Calculated properties

Sr2AlGeAs (space group P21/m) was studied in r2SCAN+rVV10 and r2SCAN, where its average LO phonon energy equals 21 meV.